Computed values

compound; symmetry; case; theory; remark; result
tetragonal AgInSe (silver indium selenide); P4/nmm; -; HSE06; -; calculated VBM–CBM gap 0.2 eV
orthorhombic Na3CuO2 (sodium copper oxide); Ibam; -; r2SCAN; -; calculated VBM–CBM gap 1.6 eV
tetragonal Nb2Se (niobium selenide); P4/nmm; -; r²SCAN+D4; -; E_f -0.6 eV atom⁻¹
rhombohedral Li2CaTeI2; R3m; -; r²SCAN+rVV10; -; calculated Kane energy parameter of the lowest vertical band-to-band transition 2.31 eV
tetragonal BeCN2; I-4m2; gap: HSE06, wavelength: 589, thickness: 500; r²SCAN with independent particles and HSE06's gap, at 589 nm; -; "n(589 nm) 1.96; birefringence Δn at 589 nm 0.845"
tetragonal NiPdH2 (nickel palladium hydride); I41/amd; -; r2SCAN; -; calculated VBM–CBM gap 0.0 eV
trigonal RbBe2F5 (rubidium beryllium fluoride); P31m; -; r²SCAN, for one domain at 0 K; -; magnitude of d33 along [001] 6.9 pC/N
CsCo4P3; P4mm; -; r2SCAN; -; V/N 16 Å³ per atom
orthorhombic Li-Au-Sn compound LiAu2Sn; Pmmn; -; r²SCAN with the coupling to phonons; -; linear specific heat coefficient at the r2SCAN level 3.44 mJ/(mol K²)
hexagonal Y2Ga2AlSi (yttrium gallium aluminum silicide); P-6m2; -; r²SCAN, from the Fermi surface; -; mean intraband plasma frequency 4.41 eV
Ra2CaCl6; P-62m; -; r²SCAN+rVV10; -; "density 4.71 g/cm³; formation energy ΔEcp relative to the most competing phases 24 meV atom⁻¹; cohesive energy (E_coh) 4.38 eV atom⁻¹"
half-Heusler LiAlSi; -; -; r2SCAN; -; "density 1.99 g/cm³; formation energy ΔEcp relative to the most competing phases -102 meV atom⁻¹; cohesive energy (E_coh) 3.53 eV atom⁻¹"
marcasite-type OsP2; -; -; r²SCAN, of the electrons alone; -; "optical index n 4.021; optical birefringence 0.463"
triclinic KBa4Nb3S12 (potassium barium niobium sulfide); P-1; -; r²SCAN+rVV10; -; V/N 29 Å³ per atom
baddeleyite-type TiO2; P21/c; gap: G0W0, wavelength: 315, thickness: 500; r²SCAN with independent particles and G0W0's gap, where absorption reaches 1 per μm; by direct transitions alone, 0.04 eV above the indirect gap; photon energy at which the absorption coefficient reaches 1 μm⁻¹ 3.86 eV
hexagonal Hf2Zr3Sb3Se; P63/mcm; -; r2SCAN; -; V/N 21 Å³ per atom